With r²SCAN+rVV10, we obtain for LiRbBr$_{2}$ (Cmcm, No. 63) a net magnetic moment μ of 0.00 μB/atom.

Calculations on Al$_{4}$Co$_{5}$Mn (P4/mmm, No. 123) with r²SCAN (remark: the magnetic order is undecided) yield a net magnetic moment μ of 0.48 μB/atom.